With revPBE, we obtain for neutral S_Se in tetragonal Zn4Te2SeS in P-42m (32-atom supercell, elemental reference states) (remark: doubtful: it includes the strain energy of another functional's geometry) an E_form of -0.2 eV.

With vdW-DF-cx, we obtain for neutral V_Mo in rhombohedral WMoS4 (tungsten molybdenum sulfide) in R3m (24-atom supercell, elemental reference states) (remark: doubtful: it includes the strain energy of another functional's geometry) an E_form of 6.8 eV.

Calculations on a neutral In vacancy in InGaAl2O6 in R3 (40-atom cell, from the pure elements) with DFT-PBE yield an E_form of 7.4 eV.

With DFT-PBEsol, we obtain for neutral V_N (site 2 of 3) in trigonal ZrTi5N6 (zirconium titanium nitride) in P-3m1 (48-atom supercell, elemental reference states) an E_form of 2.9 eV.

Calculations on a neutral Al vacancy in theta-Al2Cu in I4/mcm (24-atom cell, Al-rich) with DFT (LDA) (remark: doubtful: it includes the strain energy of another functional's geometry) yield an E_form of 1.5 eV.

Calculations on neutral Zr_Ti (next to 3 C and 3 N) in rhombohedral Zr2Ti2CN3 in R3m (32-atom supercell, elemental reference states) with DFT (LDA) (remark: doubtful: it includes the strain energy of another functional's geometry) yield an E_form of -0.3 eV.

With r²SCAN+rVV10, we obtain for neutral Li_i in orthorhombic Li2CrO4 (lithium chromium oxide) in Cmcm (28-atom supercell, elemental reference states) (remark: doubtful: it includes the strain energy of another functional's geometry) an E_form of -1.6 eV.

With revPBE+D3(BJ), we obtain for a neutral Te vacancy (site 2 of 4) in BiSbSeTe2 in Cm (30-atom cell, from the pure elements) (remark: doubtful: it includes the strain energy of another functional's geometry) an E_form of 2.0 eV.

Calculations on neutral V_Cd (next to 1 S and 3 Te) in monoclinic Cd4ZnS2Te3 in Cm (30-atom supercell, elemental reference states) with MACE-MPA-0 (machine-learned potential) yield an E_form of 1.8 eV.

With DFT-PBEsol, we obtain for neutral V_O (site 5 of 6) in trigonal MgZn2O3 (magnesium zinc oxide) in P3m1 (36-atom supercell, elemental reference states) an E_form of 3.9 eV.

Calculations on neutral V_Te (next to 6 Ge) in trigonal ScGe2SbTe5 in P3m1 (36-atom supercell, elemental reference states) with DFT (LDA) (remark: doubtful: it includes the strain energy of another functional's geometry) yield an E_form of 2.7 eV.

With PBE+D3(BJ), we obtain for a neutral O interstitial in S in P3121 (24-atom cell, from the pure elements) (remark: doubtful: it includes the strain energy of another functional's geometry) an E_form of -0.9 eV.

Calculations on neutral V_Se in rhombohedral LiSbSe2 in R-3m (28-atom supercell, elemental reference states) with PET-OMAD-S (machine-learned potential) yield an E_form of 1.8 eV.

Calculations on a neutral S-on-Se antisite (next to 2 Sn and 1 Ta) in TaSnS2Se2 in Pm (24-atom cell, from the pure elements) with PBE+D3(BJ) yield an E_form of -0.4 eV.

With WC, we obtain for neutral V_Ge (site 6 of 6) in monoclinic SnSiGe2 in Pm (24-atom supercell, elemental reference states) (remark: doubtful: it includes the strain energy of another functional's geometry) an E_form of 1.3 eV.

Calculations on neutral V_Sb (next to 1 Al and 3 Ga) in trigonal GaAl2Sb3 (gallium aluminum antimonide) in P3m1 (24-atom supercell, elemental reference states) with SevenNet-0+D3(BJ) (machine-learned potential) yield an E_form of 2.1 eV.

With revTPSS, we obtain for neutral Al_Mg in tetragonal intermetallic MgAl2 in I4/mmm (Mg-rich limit, 27-atom supercell) (remark: doubtful: it includes the strain energy of another functional's geometry) an E_form of -0.1 eV.

With SevenNet-0+D3(BJ) (machine-learned potential), we obtain for neutral V_Cs in tetragonal CsKF2 (cesium potassium fluoride) in P4/mmm (32-atom supercell, elemental reference states) an E_form of 4.3 eV.

With PBE+D3(BJ), we obtain for a neutral Bi vacancy (site 2 of 3) in nevskite (BiSe) in P-3m1 (36-atom cell, Bi-rich) an E_form of 1.8 eV.

With SevenNet-0 (machine-learned potential), we obtain for neutral V_Nb (6-fold site) in trigonal Ta2NbN3 (tantalum niobium nitride) in P3 (36-atom supercell, elemental reference states) an E_form of 2.5 eV.

Calculations on neutral V_Pt in half-Heusler LaPtBi in F-43m (24-atom supercell, elemental reference states) with r²SCAN+D3(BJ) (remark: doubtful: it includes the strain energy of another functional's geometry) yield an E_form of 1.1 eV.

Calculations on neutral V_La in hexagonal LaRh3B2 (lanthanum rhodium boride) in P6/mmm (36-atom supercell, elemental reference states) with DFT-r2SCAN yield an E_form of 2.6 eV.

With MACE-MPA-0 (machine-learned potential), we obtain for neutral V_W (next to 4 Ge and 2 Si) in orthorhombic W2SiGe in Pmm2 (32-atom supercell, elemental reference states) an E_form of 0.8 eV.

With MACE-MPA-0 (machine-learned potential), we obtain for neutral V_C (site 4 of 5) in rhombohedral SnSi4C5 in R3m (40-atom supercell, elemental reference states) an E_form of -0.5 eV.

Calculations on neutral V_S (site 2 of 2) in monoclinic Pb5S4Se in C2/m (30-atom supercell, elemental reference states) with DFT-PBE (remark: doubtful: it includes the strain energy of another functional's geometry) yield an E_form of 1.9 eV.

With DFT-PBE, we obtain for neutral V_W in a sheet of WSSe (36-atom supercell, elemental reference states) an E_form of 5.7 eV.

With DFT-r2SCAN, we obtain for a neutral S vacancy in Rb4STe in R-3m (24-atom cell, from the pure elements) an E_form of 4.1 eV.

Calculations on neutral Si_C (site 1 of 3) in trigonal Si3C in P3m1 (C-rich limit, 36-atom supercell) with DFT-PBE yield an E_form of -0.8 eV.

With PBE+D3(BJ), we obtain for neutral S_i in trigonal TiSnS4 (titanium tin sulfide) in P3m1 (24-atom supercell, elemental reference states) an E_form of 0.6 eV.

Calculations on neutral H_i in hexagonal close-packed Al (48-atom supercell, elemental reference states) with DFT-PBE (remark: doubtful: it includes the strain energy of another functional's geometry) yield an E_form of 0.8 eV.

With MACE-MPA-0+D3(BJ) (machine-learned potential), we obtain for a neutral P vacancy in Ca4PBiO in I4mm (35-atom cell, from the pure elements) an E_form of 4.1 eV.

Calculations on neutral V_Sn in rhombohedral ZnSnO3 (zinc tin oxide) in R32 (40-atom supercell, elemental reference states) with TPSS (remark: doubtful: it includes the strain energy of another functional's geometry) yield an E_form of 10.2 eV.